r²SCAN on HSE06 geometries gives the hafnium-zirconium pair (Hf(Al)–Zr(Al)) in w-AlN (charge +1, spin 1/2, about C1 symmetry, nucleus: Hf with 4 N at 2.03 to 2.08 Å, part of the defect, 3.05 Å from the atom with the most spin) (remark: hardly checked against measurements for such a metal; the isotropic part lacks core polarization) a ¹⁷⁷Hf isotropic hyperfine parameter a_iso of 43.3 MHz and a ¹⁷⁷Hf anisotropic hyperfine parameter b (A∥ = a + 2b) of 23.3 MHz.

HSE06 on r²SCAN+rVV10 geometries gives polar orthorhombic (Pca21) ZrO2 with Ca on 6.25% of the cation sites and compensating vacancies on 3.12% of the O sites (Zr30Ca2O62 SQS supercell, one configuration, matched to the polar phase's (001) plane at 0% biaxial strain, own lowest-energy orientation) (remark: not checked against measurements; the polar phase is strongly distorted; the best-oriented polar phase is strongly distorted) a relative energy with respect to the ferroelectric Pca2_1 film of 0.0 meV per formula unit.

rev-vdW-DF2 gives the band of the Si-O stretch of O bonded to three Hf and Si (mixed with the bend of OH bonded to two Hf; 2 modes per cell) at the reacting site after the step O-H* + Si2Cl6 → O-Si(SiCl3)Cl2* + HCl (SiCl3 = trichlorosilyl) on hydroxylated (-111) surface of monoclinic HfO2 with 2.3 terminal OH/nm² and 2.3 bridging OH/nm² (A_cell = 1.3 nm²) (remark: such values missed their lab check in r2SCAN+rVV10; the product may have lower forms) an intensity-weighted average harmonic wavenumber of 658 cm-1.

r2SCAN gives an O atom (bonded to 2 Ga and 2 Zn; to 2 Ga and 1 Zn without the defect; 2.93 Å from the defect) at interstitial H (charge -1; as a hydroxyl; nearest metals Zn at 2.4 Å, Ga at 2.5 Å, Ga at 2.6 Å, Zn at 2.7 Å and Ga at 3.0 Å) in Ga-Zn-O in the amorphous phase (Ga:Zn at. ratio 1:1) (remark: not checked against measurements; a learned potential made the glass; metals trap two of the electrons; includes a lasting rearrangement of the glass; without the cell's charged background, about 0.2 eV higher per unit of positive charge; with the core hole its sign may differ) an O 1s binding energy shift without final-state effects, relative to the O average in the defect-free film of 0.35 eV and a ΔEB(O 1s, initial state) with respect to the same site in the defect-free cell of 0.12 eV.